A surface O atom (bonded to 3 La, and to Si of the adsorbate; 0.5 Å above the adsorbate-free surface's top heavy atom) beside reacted Si2H6 (split into SiH3 (on O) and SiH3 (on La)) on La2O3(0001) (hexagonal phase, clean surface) (surface coverage 0.83 nm⁻²) was studied in r2SCAN ΔSCF on r2SCAN+rVV10 geometries (remark: its lab check passed, but had no case like this; the substrate's O line converged slowly; other products may be lower), where its O 1s CLS in the initial-state approximation, relative to the substrate peak equals 1.40 eV.
The Ta_Hf-Al_Hf complex in baddeleyite-type hafnia (charge -1, spin 1/2, about C1 symmetry, nucleus: Al with 6 O at 1.85 to 2.10 Å, part of the defect, 3.76 Å from the atom with the most spin) was studied in HSE06 (remark: the isotropic part lacks core polarization), where its ²⁷Al Fermi contact coupling A_iso equals 3.79 MHz and its ²⁷Al anisotropic hyperfine constant b (A∥ = a + 2b) equals 0.48 MHz.
a single Co adatom on the Ta(110) surface alloy with 25 at.% Mo in the outermost layer was studied in r2SCAN+rVV10 (remark: this method missed its lab check on metal adatoms; functionals disagree on its spin; the added element's arrangement is assumed), where its E_ad, free-atom reference (negative for exothermic adsorption) equals -4.570 eV.
Within r2SCAN ΔSCF on r2SCAN+rVV10 geometries, an In atom (bonded to 3 C, and to O of the surface) of intact adsorbed InMe3 on AlN(10-10) with coadsorbed OH and H, one on each first-layer Al and N atom, respectively (surface coverage 1.08 nm⁻²) (remark: not checked against measurements; the surface is metastable, as it has a lower form) is found to have an In 3d5/2 core-level shift vs. In bonded to 3 C in gas-phase TMIn of -1.91 eV, an In 3d5/2 initial-state shift vs. In bonded to 3 C in gas-phase InMe3 of -0.89 eV and a screening contribution to the In 3d5/2 binding-energy shift relative to gas-phase TMIn (In bonded to 3 C) of -1.02 eV.
Pb/Ta co-substituted rutile TiO2 (1 Pb and 2 Ta per 16 f.u., each replacing one Ti) (lowest-energy configuration found, relaxed to zero stress, space group P1, parent rutile axes with a ≤ b) was studied in PBEsol on r2SCAN+rVV10 geometries (remark: this method missed its lab check; the rutile cell can't hold a distortion that may lower it), where its aa component of the electronic dielectric tensor equals 7.41, its high-frequency relative permittivity ε_∞ in the b direction equals 7.44 and its cc component of the high-frequency dielectric tensor ε_∞ equals 8.51.
Within r2SCAN+rVV10, the reaction Ga* + 3 F* + 3 SiI4(g) → GaI3(g) + 3 SiFI3(g) at the added Ga atom (originally bonded to 6 F) on (01-12) GaF3 with one additional GaF3 unit (2.01 nm² surface cell) (remark: this method missed its lab check on which materials etch) is found to have an overall reaction energy per atom removed of -0.44 eV.
The reaction Si-O + HF → Si-F + H-O of one molecule with one Si-O bond in Na2Si2O5 glass (single typical site: bond length 1.61 Å, Si under attack with 4 O neighbors, departing O with 2 Si neighbors and a bond angle of 162°) was studied in transition-state theory on r2SCAN+rVV10 (remark: not checked against measurements; a learned potential made the glass; other bonds change too; includes the molecule's move from another atom, where it may react more easily; leaves out any barrier to the bond's final parting; a higher saddle may lie on the way; no tunnelling or back reaction), where its pre-exponential factor including the ZPE term at 25 °C (log10 of the value in s⁻¹) equals 12.9, its pre-exponential factor including the ZPE term at 400 °C (log10 of the value in s⁻¹) equals 12.6 and its pre-exponential factor including the ZPE term at 900 °C (log10 of the value in s⁻¹) equals 12.5.
La on Al's site next to a vacancy of O in alpha-Al2O3 (R-3c) (charge -1, spin 1/2, about C1 symmetry, nucleus: Al with 5 O at 1.85 to 2.08 Å, 2.85 Å from the atom with the most spin) was studied in r2SCAN on HSE06 geometries, where its ²⁷Al C_Q equals -12.1 MHz and its integrated spin magnetization in the atom's Voronoi volume equals 0.091 electrons.
Within ωB97M-V/SMD//B3LYP-D4, the second transition state (TS2) in the mechanism by which H3PO4 cleaves the Zr–O bond of Zr(OH)3-OZr(OH)3 (a cluster representing ZrO2) in water (no further explicit waters, etchant at 1 mol/L, a path on which the metal first binds the new group; at this point: H transfer) is found to have a Zr-O Wiberg bond order (bond to the leaving group) of 0.90, an IAO-derived charge of the zirconium center of 1.81 e and an IAO charge q(O) of the leaving atom of -0.80 e.
Within r2SCAN, the H_i-Al_C complex in diamond (carbon) (net magnetization 0 μB (q = 0), 1 μB (q = -1)) (remark: the pair isn't bound at some charges; one vibration describes it poorly; from an extrapolated curve; such values missed their lab check) is found to have a Huang–Rhys factor in charge state -1, starting from the geometry of charge state 0 of 23.
Within ωB97M-V/SMD//B3LYP-D4, the intermediate in the aqueous cleavage of the Si-N bond of Si(OSiH3)2(NH2)-NHSiH3 (a cluster model of silicon oxynitride) by OH⁻ with N(CH3)4⁺ (3 further explicit waters, etchant at 1 mol/L, its parts already together, associative path; at this point: adduct) is found to have a Si-N Wiberg bond order (bond to the leaving group) of 0.74, an IAO-derived charge of the silicon center of 1.76 e and an IAO charge q(N) of the leaving atom of -1.17 e.
Within optB88-vdW//rev-vdW-DF2, N2H4* decomposition to NH2NH* + H* over Rh(211) in the presence of coadsorbed ethylcyclopentadienyl (EtCp) at 1.7 nm⁻² (surface cell area 1.78 nm²) (remark: the same calculation in rev-vdW-DF2 missed its lab check on clean surfaces' barriers; any barrier to entering the layer is left out) is found to have a transition-state energy relative to the gas-phase reactant of -0.74 eV.
A surface O atom (bonded to H and 2 Ti; donating an H bond to S; level with the adsorbate-free surface's top heavy atom) beside the adsorbed product of the step H2S → SH* + H* (H2S dissociates at a bond to H) on bare (110) surface of rutile TiO2 (surface coverage 0.87 nm⁻²) was studied in r2SCAN+rVV10 (remark: the product may have lower forms), where its length of the O–H bond equals 0.98 Å, its length of the O–Ti bond equals 2.00 Å and its length of the hydrogen bond donated to sulfur, measured between H and the acceptor equals 2.33 Å.
Within r2SCAN ΔSCF on r2SCAN+rVV10 geometries, a surface Mo atom (bonded to 10 Mo, and to Cl and Si of the adsorbate; 0.1 Å above the adsorbate-free surface's top heavy atom; one of 3 alike) beside reacted SiMeCl3 (split into CH3Si (on Mo) and 3 × Cl (on Mo)) on bare Mo(110) (coverage 0.89 per nm²) (remark: its lab check passed, but had no case like this; other products may be lower) is found to have a Mo 3d5/2 core-level binding energy relative to E_F (calibrated against one experimental peak) of 227.87 eV, a molybdenum 3d5/2 core-electron binding energy shift (ΔCEBE) from the same level in the substrate of -0.03 eV, a Mo 3d5/2 CLS in the initial-state approximation, relative to the substrate peak of 0.07 eV and a ΔBE_final(Mo 3d5/2) vs. substrate peak of -0.10 eV.
Within HSE06, Cr on B's site in BN (F-43m) (charge -2, spin 5/2, about Td symmetry, nucleus: B with 4 N at 1.55 to 1.57 Å, 3.61 Å from the atom with the most spin, mean of 6 alike) is found to have a C_Q(¹¹B) of -0.26 MHz, an asymmetry parameter η of 0.63, an integrated spin magnetization in the atom's Voronoi volume of 0.004 electrons and an atomic p spin population ρ_p (PAW sphere) of 0.001 electrons.
the gas-phase product complex Sc(N(CH3)2)2(NH2NH)·HN(CH3)2 from the protonolysis Sc(N(CH3)2)3 + N2H4 (total electron spin 0) was studied in PW6B95-D3(BJ)//ωB97X-D3(BJ) (remark: not checked against measurements), where its enthalpy change from the free reactants at 298 K equals -154.9 kJ/mol.